First-principles data

Q: What does r2SCAN meta-GGA give for InAs (F-43m) with Cd on 3.12% of the In sites (5.6×10²⁰ cm⁻³) (periodic array of neutral dopants, at the undoped r2SCAN+rVV10 lattice, site symmetry -43m) (remark: not checked against measurements)?
A: The interatomic distance from Cd averaged over its first nearest neighbors (1NN) is 2.622 Å, the displacement of the Cd atom from its ideal lattice site is 0.00 Å and the average nearest-neighbor distance of the replaced atom in the undoped crystal is 2.634 Å.